DFT results

MS1 predicts that HfZrNi2Si2Ge2 in Pmm2 (1 + 1 superlattice) has a density of states within about 0.4 eV of the Fermi energy of 0.605 states/eV per atom.